Computed values

formula  symmetry  theory  remark  n_e − n_o
Li3SbS4  I-42m  DFT-PBEsol  doubtful: two programs disagree under PBEsol  0.095
Al3ScMg2O8  R-3m, no. 166  DFT-PBEsol  -  0.082
Nb2InK3O8  P-3m1, no. 164  DFT-r2SCAN  doubtful  0.035
SrTa2O6  P4/mmm  DFT-r2SCAN  -  -0.009